Q: What does r2SCAN meta-GGA give for MoTcSi (space group Pnma)?
A: The maximum local magnetic moment is 0.42 Bohr magnetons, the magnetic polarization J is 0.00 T, the modulus of the electron spin polarization P(E_F) is 0.00 % and the magnetic energy difference ΔE = E_other − E_FM (lowest-energy other order) is -5 meV per magnetic atom.

Task: estimate the r2SCAN+rVV10 result for CuIn3Se5 (space group P1).
Answer: rigidity modulus 19 GPa and E-modulus 48 GPa

Task: estimate the HSE06 hybrid DFT result for UCdPN (space group P4/nmm).
Answer: computed lowest direct bandgap 0.51 eV

Q: What does strained cells' levels (r2SCAN, without spin-orbit coupling) give for Cu2SiTe3 (space group Cc)?
A: The valence-band deformation potential is 2.5 eV.